ωB97X-D3(BJ) run on the gas-phase abstraction Ru(dmbd)(CO)3 + Br → Ru(CH3C(CH2)C(CH2)CH2)(CO)3 + HBr, dmbd: 2,3-dimethylbutadiene finished: molar reaction entropy ΔrS at T = 298 K and p = 1 bar = 30.5 J/(mol K), ZPE correction to ΔH_rxn = -20.2 kJ/mol
harmonic transition-state theory on r2SCAN+rVV10//rev-vdW-DF2 run on reaction AlH3(N(CH3)3)* → AlH2(N(CH3)3)* + H* on Al/Rh-terminated RhAl(110) precovered with 5.9 Cl per nm², lateral cell area: 1.01 nm² (remark: the same calculation in rev-vdW-DF2 missed its lab check on clean surfaces' barriers; the layer rearranges into a higher form than its reference, and a lower one may exist; may be too fast, as any rise to the separated fragments isn't counted) finished: decadic logarithm of the forward rate coefficient in s⁻¹ at 200 °C = 11.3, decadic logarithm of the forward rate coefficient in s⁻¹ at 300 °C = 11.6, decadic logarithm of the forward rate coefficient in s⁻¹ at 400 °C = 11.9, log₁₀ of the reaction probability per gas-surface collision at 300 °C, without blocking by the layer = 0.0
TASK run on O vacancy with 2 added H atoms near the amorphous HfO2/amorphous SiO2 interface, d_int = 2.7 Å (in a-HfO2, from interface #1) (remark: one site in one model; a metastable level in HSE06; the passivant doesn't stay bonded at the defect; the same calculation in HSE06 missed its lab check) finished: Et − Ev (+4/+3), a-HfO2 = 3.42 eV
HSE06 on r2SCAN geometries run on diamond (Fd-3m structure) in which boron substitutes for 3.12% of the carbon atoms (5.5×10²¹ impurities per cubic centimeter), periodic dopants in the neutral charge state, lattice vectors of the r2SCAN-relaxed undoped host, spin-orbit effects omitted (remark: not checked against measurements) finished: rms hole–defect scattering matrix element of the dopant multiplied by supercell volume Ω, for q = 1.25 Å⁻¹ at 0.82 eV from the valence band maximum = 63 eV Å³
HSE06 run on Si-site vacancy in the interface region of SiO2 on a 4H-SiC(1-100) substrate, in 4H-SiC, 2.1 Å from interface 2, site coordinated by 4 C (remark: one site in one model; a metastable level; this method missed its lab check) finished: vertical -1 → -2 trap level referenced to the VBM of 4H-SiC = 3.03 eV, E_relax after vertical transition (-1 → -2) = 0.38 eV, vertical -2 → -1 trap level referenced to the VBM of 4H-SiC = 2.27 eV, E_relax after vertical transition (-2 → -1) = 0.39 eV, 1D configuration coordinate offset ΔQ, charge states -1/-2 = 1.0 amu^½ Å
DD-PBE0 on HSE06 geometries run on GaAs, Si_{As}–V_{Ga}, charge -1, spin 1/2, about Cs symmetry, nucleus: As with 4 Ga at 2.45 to 2.47 Å, 4.0 Å from the atom with the most spin (remark: this charge is never the stable one) finished: CQ(⁷⁵As) = 15.6 MHz, Voronoi spin population of the atom = 0.040 electrons
RPBE//rev-vdW-DF2 run on the reaction Cu(cod)* → Cu* + cod* on Al/Cu-terminated η2-CuAl(001) (axes b < c < a), cod: 1,5-cyclooctadiene finished: reaction barrier measured from the adsorbed reactant = 0.56 eV
HSE06-D3(BJ) on r2SCAN+rVV10 geometries run on one Br atom on free-standing monolayer 1H-WSe2 with two Se vacancies, one in each face and as close as they can be (remark: barely checked against measurements) finished: energy released on binding the free atom at its most stable site = 3.10 eV, E_ads(½ Br2) at the deepest site = -1.95 eV, ΔE_trap at the deepest site (relative to a pristine-sheet adatom, negative if trapped) = -2.25 eV
r²SCAN run on O-substituted GaAlAs2 (P-4m2, 1.56% of As atoms replaced, dopant density 3.4×10²⁰ cm⁻³), ordered alloy, periodic array of neutral dopants, at the undoped r2SCAN lattice, site symmetry mm2 (remark: not checked against measurements; another form is close in energy, and other methods may prefer it) finished: ⟨dNN⟩ around O = 2.415 Å, distance from O to its closest neighboring atom = 1.749 Å, max. O NN distance = 3.082 Å, shift of O away from its nominal lattice site = 0.79 Å, net magnetisation per impurity atom = 0.97 Bohr magnetons, avg. NN bond length of the replaced host atom (undoped) = 2.457 Å
ωB97X-D3(BJ) run on the transition state of the gas-phase protolysis SiH(CH3)3 + CH3SH → Si(CH3)3(SCH3) + H2, singlet path finished: d(H–H) of the forming bond = 0.94 Å, forming H···H Mayer bond order = 0.45
HSE06 on r2SCAN geometries run on amorphous In-Zn oxide (In:Zn = 2:1), In atom (bonded to 6 O; 3.61 Å from the defect) at an O vacancy with one H 2.8 Å away (charge -1; as H on metal; the missing O was bonded to 3 In; the metals nearest to the vacant site are In at 1.4 Å, Zn at 2.0 Å, Zn at 2.4 Å, In at 2.5 Å and Zn at 3.2 Å) (remark: such values missed their lab check, which had only other elements; a learned potential made the glass; the structure isn't a minimum in HSE06; it may ionize in a larger cell; metals trap two of the electrons, and in HSE06 such forms are almost never as stable as charge +1; the sign means little, as η is near 1) finished: C_Q (e²qQ/h) of ¹¹⁵In = 170 MHz
dielectric-dependent r2SCAN hybrid on r2SCAN geometries run on AlAs (F-43m), S_As at the Al core of the 90° Shockley partial dislocation, Burgers vector 1/6⟨112⟩, line along ⟨110⟩, glide plane (111), core structure: glide set, with the double-period reconstruction, one defect per 16.1 Å of line (remark: the same calculation in r2SCAN missed its lab check in Si; includes the potential of a charged line, which depends on the cell) finished: defect–dislocation binding energy for q = +1, positive for attraction = 0.70 eV
r2SCAN on HSE06 geometries run on C (Fd-3m), Si on C's site next to a vacancy of C, charge -1, spin 1/2, about C2h symmetry, nucleus: Si with 6 C at 1.95 to 1.98 Å, part of the defect, 1.98 Å from the atom with the most spin (remark: the isotropic part lacks core polarization) finished: isotropic ²⁹Si hyperfine parameter A_iso = 68.3 MHz, anisotropic part b of the silicon-29 hyperfine interaction (where A∥ = a + 2b) = -2.44 MHz
PBEsol ΔSCF on r2SCAN+rVV10 geometries run on monoclinic HfO2(001) hydroxylated to 7.6 bridged OH groups/nm², surface O atom (bonded to 2 Hf, and to Mo of the adsorbate; 0.1 Å below the adsorbate-free surface's top heavy atom; O-Hf 2.16 to 2.19 Å, O-adsorbate Mo 1.92 Å) beside the adsorbed product of the step O-H* + O-MoO2Cl* → (O)2MoO2* + HCl (earlier: MoO2Cl2 binds at O-H and loses Cl as HCl), 0.95 nm⁻² coverage (remark: its lab check passed, but had no case like this; the product may have lower forms) finished: O 1s core ionization energy (relative to the vacuum level of the surface with no adsorbate, calibrated using one experimental peak) = 536.34 eV, ΔEB(O 1s) relative to the substrate line = 0.94 eV
r2SCAN ΔSCF on r2SCAN+rVV10 geometries run on Si(100)-(2×1), with one OH and one H on each dimer, and every OH on the same side of the row, C atom (in C2H2; bonded to H and C, and to Si of the surface; one of 2 alike) of reacted C2H2 (inserted into a surface Si-Si bond), coverage 0.85 per nm² (remark: the surface is metastable, as it has a lower form; other products may be lower; less sure, as electrons probably drifted into a level that the hole pulls down) finished: C 1s core ionization energy (relative to the vacuum level of the surface with no adsorbate, calibrated using one experimental peak) = 288.18 eV
r2SCAN+rVV10 run on amorphous phase of Hf2Si2O5N2, reaction Si-N + H2 → Si-H + H-N of one molecule with one Si-N bond, at one 1.71 Å bond picked for a low transition state, with the attacked Si bonded to 2 O and 2 N, and the leaving N to 1 Si and 3 Hf at angles of 84°, 123° and 134° to the bond, at the transition state (remark: a learned potential made the glass; other bonds change too; the attacked bond doesn't fully break; a higher saddle may lie on the way) finished: leaving-group distance d(Si–N_lg) at the attacked Si = 1.78 Å, Si–H distance (attacked atom to the molecule's attacking atom) = 2.25 Å, interatomic distance between the reacting molecule's attacking H and the migrating H = 1.73 Å, N(leaving)–H(transferred) distance = 1.05 Å